First-principles data

[r2SCAN with semicore states] a-InGaZnO4 model prepared by cooling at 270 K/ps, O atom (bonded to 1 In, 1 Ga and 1 Zn at 1.82 to 2.15 Å), defect-free, quenched sample 2 (remark: such values missed their lab check; a learned potential made the glass; the sign means little, as η is near 1): C_Q(¹⁷O) = -4.03 MHz